an isolated slab with 6 metal-atom layers built from bulk P21/c HfO2 in the (001) orientation (2×1 cell, bare, doped with 1 Be for Hf and 1 O vacancy per 53 Å² cell, dopants in the outermost cation layer) was studied in r2SCAN+rVV10 (remark: not checked against measurements), where its average effective coordination number (ECN) of beryllium atoms equals 2.7, its average bond length d_avg at the Be site equals 1.597 angstrom, its mean net atomic charge of Be from Bader analysis equals 1.73 e, its shortest Be–V_O distance equals 2.99 angstrom and its mean Δ(bond vector) far from dopants equals 0.01 angstrom.